First-principles data

tetragonal ordered Mg₀.₂Zn₀.₈Se (space group I4̄m2, #119) by TPSSh → calculated smallest direct gap 2.297 eV
tetragonal MoHfZr (space group I4mm, #107) by DFT (r2SCAN) → density of states within about 0.2 eV of the Fermi energy 1.396 states/eV per atom, average v_F 3.221 10⁵ m/s, directionally averaged bare plasma frequency 5.094 eV, ab-plane unscreened plasma frequency 5.466 eV, c-axis Drude plasma frequency 4.252 eV, product of resistivity and electron mean free path, averaged over directions 7.473 10⁻¹⁶ Ω m²